Computed values

With r2SCAN on HSE06 geometries, we obtain for the vacancy–Te complex (V_Ga–Te_As) in gallium arsenide (charge 0, spin 1, about C3v symmetry, nucleus: As with 4 Ga at 2.45 to 2.48 Å, 4.12 Å from the atom with the most spin, mean of 6 alike) (remark: the ground state is unsure; probably depends on the cell's size; the isotropic part lacks core polarization; in a test radical the isotropic part was over 25% off the all-electron value) a ⁷⁵As isotropic hyperfine coupling constant a_iso of 9.26 MHz and an axial component T of the As-75 hyperfine tensor (A∥ = a_iso + 2T) of 8.72 MHz.